Simulation summary

bare Cu(111) versus amorphous Si2N2O with 1.7 NH2, 3.4 OH and 3.4 NH per nm², initial uptake of (cyclopentadienyl)tris(dimethylamido)hafnium with no inhibitor, precursor at 10 Pa | transition-state theory on r2SCAN+rVV10 (no better than guessing on published processes) (remark: this method missed its lab check on sticking probabilities; first steps on ideal surfaces, not a film's selectivity; one patch of a glass that a learned potential made; the slab has a lower form; this approach missed its lab check on selectivity; uptake on Cu(111) may be too high) | log10 of the uptake rate on Cu(111) over that on Si2N2O (150 °C): 0.0 | log10 of the uptake rate on Cu(111) over that on Si2N2O (250 °C): -0.1 | log10 of the uptake rate on Cu(111) over that on Si2N2O (350 °C): -0.5